aqueous [Ru(HO2)(OH)(H2O)4]⁺, octahedral, doublet, ligand bound by 1 O, protonated at O; ligand, in any protonation state: peroxide by B3LYP-D4/C-PCM with 12 explicit outer waters -> dav(Ru–O_ligand) 1.903 angstrom, mean Ru–O(hydroxido) bond length 1.999 angstrom, ⟨r(Ru–OH2)⟩ 2.130 angstrom, number of solute–outer water hydrogen bonds with the solute as donor 8, number of hydrogen bonds accepted from outer-sphere water molecules 5
[Ru(NO3)3(H2O)3](aq), octahedral, doublet, ligand bound by 3 O; ligand, in any protonation state: nitrate by B3LYP-D4/C-PCM with 12 explicit outer waters -> dav(Ru–O_ligand) 2.042 angstrom, ⟨r(Ru–OH2)⟩ 2.056 angstrom, number of solute–outer water hydrogen bonds with the solute as donor 5, number of hydrogen bonds accepted from outer-sphere water molecules 5